When monoclinic AlInO3 in No. 8 (under biaxial strain of +2% in the (010) plane) is calculated with DFT (PBE), the lattice parameter along the a axis is 12.55 Å, the lattice parameter b is 3.152 Å, the unit cell dimension c is 6.087 Å, the theoretical density is 5.273 g cm⁻³, the mean NN distance is 1.927 Å and the shortest center-to-vertex distance in the O coordination polyhedron is 1.828 Å.

We ran r²SCAN+D3(BJ) on trigonal ordered Ga0.625Al0.375Se in No. 156 (under biaxial strain of +2% in the (0001) plane) and found that its lattice parameter along the a axis is 3.825 Å, its unit cell dimension c is 32.01 Å, its theoretical density is 4.346 g cm⁻³, its mean NN distance is 2.468 Å, its shortest center-to-vertex distance in the Al coordination polyhedron is 2.460 Å and its first-shell Al bond distance (max.) is 2.484 Å.

When SnGeSi2O8 in Pmmm is calculated with DFT (PBEsol), the lattice parameter along the a axis is 2.869 Å, the lattice parameter b is 6.231 Å, the unit cell dimension c is 6.300 Å, the theoretical density is 5.536 g cm⁻³ and the mean NN distance is 1.834 Å.

When orthorhombic AgCuAu2Na12O8 in No. 38 (under biaxial strain of -2% in the (001) plane) is calculated with DFT (PBE), the lattice parameter along the a axis is 4.534 Å, the lattice parameter b is 13.44 Å, the unit cell dimension c is 13.98 Å, the theoretical density is 3.778 g cm⁻³, the mean NN distance is 2.124 Å and the shortest center-to-vertex distance in the O coordination polyhedron is 1.806 Å.

When rhombohedral Zr2HgCdS6 in No. 155 (under biaxial strain of -1.6% in the (0001) plane) is calculated with DFT (PBEsol), the lattice parameter along the a axis is 6.501 Å, the unit cell dimension c is 17.89 Å, the theoretical density is 5.232 g cm⁻³, the mean NN distance is 2.467 Å, the shortest center-to-vertex distance in the Cd coordination polyhedron is 2.451 Å and the first-shell Cd bond distance (max.) is 2.451 Å.

We ran DFT (PBEsol) on orthorhombic Pb8ZnPd in No. 21 (under biaxial strain of +0.8% in the (010) plane) and found that its lattice parameter along the a axis is 6.753 Å, its lattice parameter b is 12.05 Å, its unit cell dimension c is 6.772 Å, its theoretical density is 11.02 g cm⁻³, its mean NN distance is 2.891 Å and its shortest center-to-vertex distance in the Pb coordination polyhedron is 2.866 Å.

When TiMoN2 in P63/mmc (-1% biaxial strain in the (0001) plane) is calculated with DFT (PBEsol), the lattice parameter along the a axis is 2.805 Å, the unit cell dimension c is 11.13 Å, the theoretical density is 7.523 g cm⁻³, the mean NN distance is 2.126 Å, the shortest center-to-vertex distance in the Ti coordination polyhedron is 2.116 Å and the first-shell Ti bond distance (max.) is 2.116 Å.

When orthorhombic Pt2Fe3Re3 in No. 38 is calculated with DFT (PBEsol), the lattice parameter along the a axis is 4.226 Å, the lattice parameter b is 5.401 Å, the unit cell dimension c is 9.244 Å, the theoretical density is 17.57 g cm⁻³, the mean NN distance is 2.530 Å and the shortest center-to-vertex distance in the Pt coordination polyhedron is 2.597 Å.